formula; case; method; remark; quadrupole coupling C_Q of ¹¹⁵In [MHz]
amorphous InGaZnO4 (cooled at 270 K/ps); "In atom (bonded to 5 O; to 6 O without the defect; 2.15 Å from the defect) at an O vacancy holding one H (charge +1; as H on metal; the missing O was bonded to 2 In and 2 Ga; nearest metals Ga at 1.9 Å, In at 2.2 Å, Ga at 2.6 Å, In at 2.8 Å and In at 3.5 Å)"; HSE06 on r2SCAN geometries; "such values missed their lab check, which had only other elements; a learned potential made the glass"; 242